Calculations on the carbon–yttrium complex (CO–YHf) in monoclinic HfO2 [P21/c, monoclinic] (charge state +3, at the O site coordinated by 3 Hf at 2.04–2.14 Å) with DFT (r2SCAN) yield a QTAIM charge of a single O atom 1.5 Å away from the defect centre of -1.27 e, a QTAIM charge of a single O atom 2.2 Å away from the defect centre of -1.36 e, a QTAIM charge of a single O atom 2.3 Å away from the defect centre of -1.33 e, a QTAIM charge of a single O atom 2.5 Å away from the defect centre of -1.27 e, a QTAIM charge of a single Hf atom 2.5 Å away from the defect centre of 2.54 e and a QTAIM charge of a single Hf atom 2.7 Å away from the defect centre of 2.58 e. Calculations on the scandium–vacancy complex (ScHf–VO) in HfO4Zr [Pc, monoclinic] (at an O site coordinated by 2 Hf and 2 Zr (mean distance 2.19 Å), magnetic moment 1 μB in charge state -2 and 0 μB in charge state -3, metastable configuration in charge state -3) with DD-r²SCAN (remark: the pair isn't bound at some charges; the host also self-traps holes; such values missed their lab check) yield a vertical emission energy for radiative capture of a hole by the defect in charge state -3 of 5.23 eV. Calculations on the band of the skeletal bend at N bonded to two C and Ge (mixed with the skeletal bend at Ge bonded to three Ge and N; one mode per cell) at the reacting site after the step Hf(NEtMe)4 → Hf(NEtMe)3* + NEtMe* on clean (100) face of germanium with p(2×2)-ordered buckled dimers (cell area 1.3 nm²) with rev-vdW-DF2 (remark: the product may have lower forms) yield a harmonic vibrational frequency of 394 1/cm. Calculations on the recoil ejection of Al from the surface of OH-terminated α-Al2O3(0001) with 15.3 bridging OH per nm² (kick along the outward normal to the Al atom, which has 6 Al-O bonds to the surface and lies 1.76 Å below the highest atom, 1.37 nm² cell at 0 K, one trajectory after a recoil of 8.111 eV, the departing fragment being the kicked atoms with any ligands that hung on them, less any that have broken away) with r²SCAN molecular dynamics (remark: may be off, as the trajectory didn't conserve energy well) yield a kinetic energy of the leaving fragment in the normal direction, t = 7.47 fs of 5.51 eV, a kinetic energy of the leaving fragment in the normal direction, t = 17.02 fs of 2.64 eV, a kinetic energy of the leaving fragment in the normal direction, t = 30.7 fs of 1.20 eV, a kinetic energy of the leaving fragment in the normal direction, t = 54.94 fs of 0.41 eV, a kinetic energy of the leaving fragment in the normal direction, t = 96.93 fs of 0.20 eV and a kinetic energy of the leaving fragment in the normal direction, t = 127.67 fs of 1.09 eV. Calculations on the reaction Fe(hfac)* + Hhfac(g) → Fe(hfac)2* + 0.5 H2(g) at the added Fe atom (originally bonded to 4 Fe) on Fe(110) surface with an adatom (1.44 nm² surface cell) with r²SCAN+rVV10 (remark: not checked against measurements; crowded by its periodic images) yield a ΔE_uptake of the ligand of -3.38 eV. Calculations on the etch step (*Si)SiF3 + *Ge-F → *Si-*Ge + SiF4(g), where the two that stay were already bonded before the step (SiF4 leaving, with a neighbour's F; once the site has reacted with 2 F2) on Si0.5Ge0.5(100)(2×1) with two F per dimer (one on each atom) (Si site with initial bond lengths Si–F 1.56, 1.58, 1.60 Å and Si–Si 2.33 Å, 2.33 Å bond cleaved, 1.22 nm² cell) with r²SCAN+rVV10 (remark: its k-points omit Γ, so the gap may be too wide; one random arrangement of the alloy) yield an energy of the highest occupied state of the initial slab, referenced to vacuum of -7.15 eV and a slab LUMO energy vs. vacuum before the reaction step of -5.50 eV. Calculations on the reaction C (second layer) + Ge (top layer) → C (top layer) + Ge (second layer) (direct exchange between the top two layers; the two bonded atoms swap places directly, with no adatom or vacancy to help) on H-covered Ge(001)-2×1 (2.56 nm² surface cell) with RPBE//r²SCAN+rVV10 (remark: not checked against measurements; a structure isn't fully relaxed; the path was followed in a higher electronic state) yield a forward barrier, highest climb from a minimum to a saddle point of 2.72 eV and a reverse barrier (largest rise from a minimum to a saddle) of 3.59 eV. Calculations on the transition state of the gas-phase protolysis Rh(CH2CHCH2)(CO)2 + PH3 → Rh(PH2)(CO)2 + CH3CHCH2 (singlet path, step 2 of 2) with ωB97X-D3(BJ) yield a separation of the hydrogen and carbon atoms between which the reaction forms a bond of 1.61 Å and a H–C Mayer BO (bond made in the reaction) of 0.35. With HISS, we obtain for an Al vacancy near the interface of pseudomorphic Al0.5Ga0.5N on GaN(0001) (6.0 Å into the Al0.5Ga0.5N from interface 2, the N face, (000-1), of GaN against Al0.5Ga0.5N, at a site bonded to 4 N) (remark: one site in one model; a metastable level in HSE06; a broken-symmetry spin state; the same calculation in HSE06 missed its lab check) a Fermi level position above the GaN VBM where the stable charge state changes between +1 and 0 of 1.22 eV. With RPBE, we obtain for an O vacancy close to the SiO2/Al0.25Ga0.75N interface for the two polar orientations of Al0.25Ga0.75N (3.0 Å into the amorphous SiO2 from interface 1, the metal face, (0001), of Al0.25Ga0.75N against SiO2, total charge 0, reaction: Si-Si + H2 → Si-H + H-Si) (remark: one path at one site in one model; not checked against measurements) an activation energy of the forward reaction of 0.68 eV, a reverse energy barrier of 1.56 eV and an energy of the final state relative to the initial state of -0.88 eV. Calculations on substitutional magnesium (MgHf) in Hf [P63/mmc, hexagonal] with RPBE on r²SCAN geometries (remark: not checked against measurements) yield a solution energy of Mg relative to bulk Mg of 0.25 eV. Calculations on RuF5* + Zn* → RuF4* + ZnF* on Ru(0001) (15.7 Zn/nm² precoverage) (surface cell area 1.02 nm²) with harmonic transition-state theory on optB88-vdW//rev-vdW-DF2 (remark: the same calculation in rev-vdW-DF2 missed its lab check on clean surfaces' barriers; an adsorbed state may be short-lived; it may split as it lands; the barrier may be too low, as DFT didn't follow the whole path; no saddle, as the path falls straight to the products; may be too fast, as any rise to the separated fragments isn't counted) yield a log10 of the site-normalized forward rate constant in s⁻¹ at unit coverages, 200 °C of 12.1, a log10 of the site-normalized forward rate constant in s⁻¹ at unit coverages, 300 °C of 12.1 and a log10 of the site-normalized forward rate constant in s⁻¹ at unit coverages, 400 °C of 12.1.